First-principles data

| formula | case | theory | remark | result |
|---|---|---|---|---|
| aminated monoclinic HfO2(001) with 3.8 bridging NH2 and 3.8 bridging OH per nm² | recoil ejection of O from the surface, primary knock-on atom O, 1.25 Å deeper than the outermost atom, 2 O–Hf bonds to the slab, directed along the normal toward vacuum, 1.06 nm² cell, 0 K | HSE06 on r²SCAN geometries | not checked against measurements | rigid dissociation energy for loss of neutral O (no atoms relaxed) 9.31 eV |
| H-terminated Si(100)-(2×1) (initially one H per dimer atom) with 3.4 H atoms per nm² replaced by I | recoil ejection of I from the surface, T = 0 K, cell area A = 1.18 nm², outward recoil ⊥ surface, outermost I bound to 1 surface Si | r²SCAN+rVV10 on r²SCAN geometries | the same calculation in r2SCAN missed its lab check on differences between elements' cohesive energies | rigid dissociation energy for loss of neutral I (no atoms relaxed) 3.25 eV |